Computed values

- AuSb(1 1 0) surface (Fm-3m), 10.0 Å thick: r2SCAN+SOC specific surface energy 0.70 J m-2